Computed values

| crystal | case | functional | remark | result |
|---|---|---|---|---|
| gaseous Re(OH) | name: hydroxorhenium | ωB97X-D3(BJ) | - | Re-O distance 1.870 Å |
| dissociative electron attachment to gas-phase CF3CH2CHF2 yielding CHF2CHCF3⁻ + H | parent molecule: 1,1,1,3,3-pentafluoropropane | r2SCAN-D4//ωB97X-D3(BJ) | not checked against measurements | thermochemical threshold energy at 0 K 1.93 eV |